DFT results

At the HSE level, In at the Pb position in a sheet of PbZnSeTe (1 in every 9 substituted) (remark: doubtful: it includes the strain energy of another functional's geometry) shows a substitution energy of 0.17 eV. At the HSE level, bismuth ruthenium oxide (BiRu3O6) (space group R3) shows a density of states within about 0.4 eV of the Fermi energy of 0.434 states/eV per atom. According to PBEsol+D3(BJ), a 2D form of InGa3Se3S has a calculated max. energy gap near E_F of 1.691 eV and a calculated occupied-unoccupied gap of 1.691 eV. At the OFR2 level, indium lead oxide (In7PbO12) (space group P-1) (dopants far apart) shows a calculated max. energy gap near E_F of 0.697 eV and a calculated occupied-unoccupied gap of 0.697 eV. At the PET-OMat-S (machine-learned potential) level, intermetallic Ta5Mn4Fe (space group P4/mmm) shows an elastic constant C44 of 82.82 GPa, a polycrystalline Poisson's ratio ν (Hill average) of 0.305, a longitudinal acoustic velocity (polycrystalline average) of 5.116 km s⁻¹, a polycrystalline shear wave velocity of 2.709 km s⁻¹ and a Debye temperature from elastic constants of 371.0 K. According to r2SCAN+rVV10, yttrium palladium phosphide (YPd4P2) (space group P42/mnm) has a density of states within about 0.4 eV of the Fermi energy of 0.563 states/eV per atom. According to r2SCAN+rVV10, Sc2GeTe (space group P63/mmc) has a density of states within about 0.4 eV of the Fermi energy of 0.193 states/eV per atom. According to AM05, the (110) surface of Sc4PtIn3 (space group P4/mmm) (4.6 Å film) (remark: doubtful: it includes the strain energy of another functional's geometry) has a surface energy γ of 1.18 J/m². At the GGA-PBEsol level, the neutral Zr vacancy (site 1 of 3) in zirconium nitride (Zr5N2) (space group P-1) (supercell size: 28 atoms, chemical potential limit: N-rich) shows an E_f of 2.19 eV. According to GGA-PBEsol, the (111) facet of rubidium tantalum chloride (Rb2TaCl6) (space group Fm-3m) (t_film = 23.0 Å) has a surface energy γ of 0.07 J/m². According to GGA-PBEsol, intermetallic ScFeIrRh (space group F-43m) has a net spin moment of 1.11 μB per atom. According to HSE, a neutral Ag vacancy (site 2 of 2) in TiAg3Zn12 (space group P4/mmm) (32-atom cell, from the pure elements) (remark: doubtful: it includes the strain energy of another functional's geometry) has an E_f of 0.69 eV. According to BEEF-vdW, the neutral Ni vacancy (site 1 of 4) in intermetallic FeNi9Zn2 (space group P4/mmm) (periodic cell with 48 atoms) has a density of states within about 0.4 eV of the Fermi energy of 1.003 states/eV per atom, a spin polarization near the Fermi level of -40.87 %, a net spin magnetic moment per cell of 25.2 μ_B and a largest atomic spin magnetic moment of 2.788 μ_B. According to HISS, the (100) surface of Sn4PSe3 (space group I4/mmm) (14.5 Å film) has a density of states within about 0.2 eV of the Fermi energy of 0.238 states/eV per atom. At the DD-r2SCANH level, M-type GdTaO4 (space group C2/c) shows a calculated max. energy gap near E_F of 6.250 eV, a calculated occupied-unoccupied gap of 6.250 eV and a largest atomic spin magnetic moment of 6.954 μ_B. According to r2SCAN+D3(BJ)-ATM, Ge at the P position in Ga3Al3N4P2 (space group P-4m2) (1 in every 8 substituted) (remark: doubtful: the cell isn't fully relaxed) has a substitution energy of 1.74 eV. At the HSE06+D3 level, Al4Se3SCl4 (space group P3m1) shows an elastic constant C44 of 2.52 GPa, an excess enthalpy over a mechanical mixture of P3m1 AlSCl and P3m1 AlSeCl of 1.951 meV per atom and a polycrystalline Poisson's ratio ν (Hill average) of 0.272. According to HSE, the (110) facet of strontium bismuth oxide (Sr3Bi2O) (space group Cmcm) (t_film = 11.3 Å) (remark: doubtful) has a density of states within about 0.2 eV of the Fermi energy of 0.121 states/eV per atom. At the GGA-PBEsol level, intermetallic Zr4PtAg (space group P4/mmm) shows a wavenumber of the lowest-lying optical phonon at the Brillouin zone centre (negative if imaginary) of 73.59 cm⁻¹. According to OFR2, a neutral Ca-on-Pu antisite defect in calcium plutonium oxide (CaPuO4) (space group R-3m) (24-site supercell, all Δμ = 0 relative to the elemental phases) (remark: doubtful: it includes the strain energy of another functional's geometry) has an E_f of 6.64 eV. According to optB88-vdW, the (110) facet of intermetallic La4YIn5 (space group P4/mmm) (t_film = 10.8 Å) has a workfunction of 3.22 eV. According to HSE, Ge at the Ga position in intermetallic AgCuGa (space group P-6m2) (1 in every 12 substituted) (remark: doubtful: it includes the strain energy of another functional's geometry) has a substitution energy of 0.56 eV. At the r2SCAN+rVV10 level, intermetallic MgRuIn2 (space group Cmcm) (remark: doubtful: it includes the strain energy of another functional's geometry) shows a formation energy from the elements of -0.11 eV per atom. At the rVV10 level, Zr3S3Se2Te (space group P3m1) shows a density of states within about 0.4 eV of the Fermi energy of 0.277 states/eV per atom, a Hill-averaged shear modulus G_H of 21.29 GPa, an isotropic Young's modulus in the Voigt–Reuss–Hill (VRH) scheme of 53.19 GPa, an elastic constant C11 of 104.2 GPa, an elastic constant C12 of 23.56 GPa and an elastic constant C13 of 12.62 GPa.